## Fr₂Li₃Br₅ (C2/m)
r2SCAN+rVV10 results
DOS effective mass m_d* of the conduction band: 0.35 m_e
effective density of states for electrons at room temperature: 5.1e+18 per cm³
ΔE to next CB: 1.16 eV
m_h*: 2.0 m_e
DOS effective mass m*_DOS (holes): 2.6 m_e
valence band effective density of states N_v at room temperature: 1e+20 per cm³

## Nd₂NiMnO₆ double perovskite
r2SCAN+U results
DOS effective mass m_d* of the conduction band: 2.0 m_e
effective density of states for electrons at room temperature: 7e+19 per cm³
separation between the lowest conduction band and the next one of the same spin: 0.00 eV
energy of the opposite-spin conduction band minimum above the CBM: 0.96 eV
m_h*: 1.2 m_e
DOS effective mass m*_DOS (holes): 1.8 m_e

## Fe4B6O12S (Cm)
r2SCAN+U results
DOS effective mass m_d* of the conduction band: 22 m_e
effective density of states for electrons at room temperature: 2.5e+21 per cm³
separation between the lowest conduction band and the next one of the same spin: 0.05 eV
energy of the opposite-spin conduction band minimum above the CBM: 0.01 eV
m_h*: 20 m_e
DOS effective mass m*_DOS (holes): 15 m_e

## Sr₃W₅N₁₂ (Ia3̄d)
r²SCAN results
DOS effective mass m_d* of the conduction band: 0.88 m_e
effective density of states for electrons at room temperature: 2.1e+19 per cm³
ΔE to next CB: 0.00 eV
m_h*: 2.5 m_e
DOS effective mass m*_DOS (holes): 7.1 m_e
valence band effective density of states N_v at room temperature: 4.8e+20 per cm³